First-principles data

monoclinic HfO2 (P2_1/c), W diffusing interstitially, path: the lowest for long-range travel along one line, charge +2 by r²SCAN (remark: a change of spin could lower the barrier; a rival form or path lies close; a doubtful electronic state; not checked against measurements) => Em(ΔV/V0 = -1.5%, hydrostatic strain) 2.988 eV, Em(ΔV/V0 = +1.5%, hydrostatic strain) 2.831 eV, migration energy at -2% biaxial strain in the (001) plane 3.310 eV, migration energy at +2% biaxial strain in the (001) plane 2.518 eV, migration energy at -1% strain under uniaxial stress along [100] 2.913 eV, migration energy at +1% strain under uniaxial stress along [100] 2.909 eV
alpha-Al2O3 (R-3c), S diffusing interstitially, path: the lowest for long-range travel, charge -2 by r²SCAN (remark: a rival form or path lies close; not checked against measurements) => Em(ΔV/V0 = -1.5%, hydrostatic strain) 2.367 eV, Em(ΔV/V0 = +1.5%, hydrostatic strain) 2.452 eV, migration energy at -2% biaxial strain in the (001) plane 2.284 eV, migration energy at +2% biaxial strain in the (001) plane 2.494 eV, migration energy at -1% strain under uniaxial stress along [100], most favorable orientation 2.341 eV, migration energy at +1% strain under uniaxial stress along [100], most favorable orientation 2.412 eV